Simulation summary

Fr3Hg2F9 (P-3m1); DFT (r2SCAN); EFG Vzz (Hg) 7.20 ×10²¹ V/m²; Hg quadrupolar asymmetry parameter ηQ 0.34; Hg quadrupolar coupling magnitude 67.4 MHz; highest-frequency Hg NQR line 34.3 MHz
orthorhombic K2AuTaS4 (Fddd); r2SCAN+rVV10; EFG Vzz (Au) -14.3 ×10²¹ V/m²; Au quadrupolar asymmetry parameter ηQ 0.12
orthorhombic Ir2CuAl8 (Immm); DFT (r2SCAN); EFG Vzz (Ir) 5.44 ×10²¹ V/m²; Ir quadrupolar asymmetry parameter ηQ 0.52; Ir quadrupolar coupling magnitude 107 MHz; highest-frequency Ir NQR line 56.1 MHz
orthorhombic AlIrO4 (Cmmm); DFT (r2SCAN); EFG Vzz (Ir) 17.0 ×10²¹ V/m²; Ir quadrupolar asymmetry parameter ηQ 0.77
monoclinic NaAuCl6 (C2/m); r2SCAN+rVV10; EFG Vzz (Au) 2.22 ×10²¹ V/m²; Au quadrupolar asymmetry parameter ηQ 0.32
orthorhombic iridium hexafluoride (Pnma); r2SCAN+rVV10; EFG Vzz (Ir) 0.51 ×10²¹ V/m²; Ir quadrupolar asymmetry parameter ηQ 0.13; Ir quadrupolar coupling magnitude 10.1 MHz; highest-frequency Ir NQR line 5.06 MHz
tetragonal SrRhPtGe2 (P4/nmm); DFT (r2SCAN); EFG Vzz (Rh) 1.05 ×10²¹ V/m²
tetragonal Y2Zn (I4/mmm); DFT (r2SCAN); EFG Vzz (Y) -0.78 ×10²¹ V/m²; Y quadrupolar asymmetry parameter ηQ 0.16; EFG Vzz (Zn) 0.60 ×10²¹ V/m²; Zn quadrupolar asymmetry parameter ηQ 0.62; Zn quadrupolar coupling magnitude 1.78 MHz; highest-frequency Zn NQR line 0.501 MHz
rhombohedral IrSe2F (R3m); r2SCAN+rVV10; EFG Vzz (Ir) 18.1 ×10²¹ V/m²; Ir quadrupolar asymmetry parameter ηQ 0.00; Ir quadrupolar coupling magnitude 358 MHz; highest-frequency Ir NQR line 179 MHz
tetragonal MnPtAuZn (P4mm); DFT (r2SCAN); EFG Vzz (Pt) 9.57 ×10²¹ V/m²; Pt quadrupolar asymmetry parameter ηQ 0.00
Li2Ti2Ir2GaSi (P-4m2); DFT (r2SCAN); EFG Vzz (Ir) 6.92 ×10²¹ V/m²; Ir quadrupolar asymmetry parameter ηQ 0.46; Ir quadrupolar coupling magnitude 136 MHz; highest-frequency Ir NQR line 70.6 MHz
hexagonal AgAuCr2Se4 (P-6m2); DFT (r2SCAN); EFG Vzz (Au) -41.6 ×10²¹ V/m²; Au quadrupolar asymmetry parameter ηQ 0.00; Au quadrupolar coupling magnitude 550 MHz; highest-frequency Au NQR line 275 MHz
tetragonal NiIr (P4/mmm); DFT (r2SCAN); EFG Vzz (Ir) 7.06 ×10²¹ V/m²; Ir quadrupolar asymmetry parameter ηQ 0.00
tetragonal La5Ga2Al (I4/mcm); DFT (r2SCAN); EFG Vzz (Ga) 1.87 ×10²¹ V/m²; Ga quadrupolar asymmetry parameter ηQ 0.45; Ga quadrupolar coupling magnitude 7.73 MHz; highest-frequency Ga NQR line 3.99 MHz; EFG Vzz (Al) 0.53 ×10²¹ V/m²; Al quadrupolar coupling magnitude 1.87 MHz
Mo5Pt4 (I4/mmm); DFT (r2SCAN); EFG Vzz (Pt) 1.87 ×10²¹ V/m²; Pt quadrupolar asymmetry parameter ηQ 0.27
tetragonal BaRhIrSi2 (I-4m2); DFT (r2SCAN); EFG Vzz (Rh) 1.27 ×10²¹ V/m²
SrCaIrAl (R3m); r2SCAN+rVV10; EFG Vzz (Ir) 6.50 ×10²¹ V/m²; Ir quadrupolar asymmetry parameter ηQ 0.00; Ir quadrupolar coupling magnitude 128 MHz; highest-frequency Ir NQR line 64.1 MHz
orthorhombic La2CeNiPt2Sn3 (Amm2); DFT (r2SCAN); EFG Vzz (Pt) 38.6 ×10²¹ V/m²; Pt quadrupolar asymmetry parameter ηQ 0.11
K2AuTlO (P21/m); r2SCAN+rVV10; EFG Vzz (Au) 12.2 ×10²¹ V/m²; Au quadrupolar asymmetry parameter ηQ 0.08; Au quadrupolar coupling magnitude 162 MHz; highest-frequency Au NQR line 80.9 MHz
monoclinic CuHgPaTe3 (P21/m); r2SCAN+rVV10; EFG Vzz (Hg) -2.06 ×10²¹ V/m²; Hg quadrupolar asymmetry parameter ηQ 0.98
hexagonal BaSrPt8B2 (P6/mmm); DFT (r2SCAN); EFG Vzz (B) -0.27 ×10²¹ V/m²; B quadrupolar coupling magnitude 0.263 MHz; highest-frequency B NQR line 0.132 MHz
orthorhombic RbYHgTe3 (Cmcm); r2SCAN+rVV10; EFG Vzz (Hg) -12.5 ×10²¹ V/m²; Hg quadrupolar asymmetry parameter ηQ 0.67; Hg quadrupolar coupling magnitude 117 MHz; highest-frequency Hg NQR line 62.4 MHz
tetragonal Zr2PdPtCu2In2 (P-4m2); DFT (r2SCAN); EFG Vzz (Pt) -0.89 ×10²¹ V/m²; Pt quadrupolar asymmetry parameter ηQ 0.00
GdAuZn2 (Cmcm); DFT (r2SCAN); EFG Vzz (Au) 12.7 ×10²¹ V/m²; Au quadrupolar asymmetry parameter ηQ 0.89